Simulation summary

Calculations on ordered TiW0.5Mo0.5C2 [C2/m] with PET-OMat-S (machine-learned potential) yield a lowest optical-branch frequency at the BZ center (negative for an imaginary mode) of -52.13 cm^-1.
With HSE06+D3(BJ), we obtain for TiPt2S2Se4 [P3m1] a DOS near EF (about ±0.2 eV) of 0.155 states/eV per atom.
Calculations on Y3CoInS7 [P63] with SevenNet-0 (machine-learned potential) yield a lowest optical-branch frequency at the BZ center (negative for an imaginary mode) of 53.46 cm^-1.
With EAM (force field), we obtain for Co2Pt3Ni2 [I4mm] (uniaxial strain ε = +2.4% along [110]) (remark: doubtful) a mean atomic volume of 12.4 Å³ per atom.
Calculations on Co2NiMoO6 [R3] with SevenNet-0 (machine-learned potential) yield a lowest optical-branch frequency at the BZ center (negative for an imaginary mode) of 98.06 cm^-1.
Calculations on Ti6MoFe [I4/mmm] (+1.5% uniaxial strain along [001]) with DFT (PBEsol) yield a DOS near EF (about ±0.2 eV) of 1.367 states/eV per atom, an E(ε) − E(0) of 1.165 meV per atom and an applied uniaxial stress (σ > 0 for tension) of 2.008 GPa.
Calculations on AgBC4PN3 [R3m] (-2.4% uniaxial strain along [11-20]) with DFT (PBEsol) yield a calculated min. direct gap of 3.783 eV.
With DFT-LDA, we obtain for CoPd2 [I4/mmm] a DOS near EF (about ±0.2 eV) of 1.012 states/eV per atom, an average Fermi velocity of 3.669 10⁵ m/s, a DOS spin polarization near EF of -66.86 % and a max. atomic spin moment ms of 2.069 μ_B.
Calculations on NbW2AgAl5 [C2] (+1% biaxial strain parallel to (100)) with WC yield a DOS near EF (about ±0.2 eV) of 0.546 states/eV per atom.
Calculations on C4H4O2 [P21] (at 2 gigapascals) with r²SCAN+D3(BJ) yield an average electron effective mass of 1.59 m₀.
Calculations on MnFe6 [C2/m] with MACE-MPA-0 (machine-learned potential) (remark: not the ground state) yield a lowest optical-branch frequency at the BZ center (negative for an imaginary mode) of 97.12 cm^-1.
With DFT (PBEsol), we obtain for Ti3NbC3 [Cmcm] a lowest optical-branch frequency at the BZ center (negative for an imaginary mode) of 168.3 cm^-1.
With HSE06 hybrid DFT, we obtain for Na2CdBr4 [Cmmm] (-0.75% uniaxial strain along [001]) a calculated min. direct gap of 4.389 eV, a median energy of optical transitions of 9.508 eV, an E(ε) − E(0) of 0.209 meV per atom and an applied uniaxial stress (σ > 0 for tension) of -0.241 GPa.
Calculations on Hf2ZrSnS8 [P1] with vdW-DF (remark: doubtful: it includes the strain energy of another functional's geometry) yield an energy relative to the ordered P2 structure of -0.310 meV per atom.
Calculations on Hg3STe2 [P1] with MACE-MPA-0 (machine-learned potential) yield a G_VRH of 8.40 GPa, a Young's modulus (Voigt–Reuss–Hill average) of 21.10 GPa, a Γ-point frequency of the computational cell's topmost phonon branch of 303.0 cm^-1, a Poisson's ratio (Hill) of 0.255, a longitudinal wave velocity of the polycrystalline aggregate of 1.815 km s⁻¹ and a transverse acoustic velocity vT in polycrystalline form of 1.041 km s⁻¹.
Calculations on Co3Zn2Sn [P-3m1] with HSE06 hybrid DFT (remark: doubtful: it includes the strain energy of another functional's geometry) yield a formation energy of 0.22 eV/atom.
With DFT (PBEsol), we obtain for SrAg2SnSe4 [I-42m] (remark: without LO-TO splitting) a top zone-centre optical mode of 231 cm^-1.
With HSE06 hybrid DFT, we obtain for SnGe4C [Cm] (uniaxial strain ε = -1.5% along [001]) a calculated electronic band gap of 0.00 eV.
Calculations on a sheet of CuCl2 with r2SCAN meta-GGA yield a lattice parameter along the a axis of 3.304 Å, a lattice parameter b of 6.896 Å, a mean nearest-neighbor separation of 2.279 Å, an out-of-plane distance between the outermost atoms of 2.720 Å, a shortest Cl–neighbor distance in the first coordination shell of 2.279 Å and a maximum first-shell bond length around chlorine of 2.279 Å.
Calculations on HfZrNbSb [I4/mmm] with WC yield a calculated electronic band gap of 0.00 eV.
With HSE06 hybrid DFT, we obtain for LiY2RuO6 [C2/m] (at 20 gigapascals) a lattice parameter along the a axis of 9.136 Å, a lattice parameter b of 5.099 Å, a length of lattice vector c of 5.277 Å, a density ρ of 6.383 g/cm³, a mean nearest-neighbor separation of 1.943 Å and a shortest O–neighbor distance in the first coordination shell of 1.883 Å.
With LAK, we obtain for HfPd2Te3Se3 [P3m1] a calculated electronic band gap of 0.00 eV.
With OFR2, we obtain for FeAg2 [Pnma] a magnetization M of 0.93 μB/atom.
With DFT-LDA, we obtain for Ba2AsVN4 [P4mm] a DOS near EF (about ±0.2 eV) of 0.181 states/eV per atom.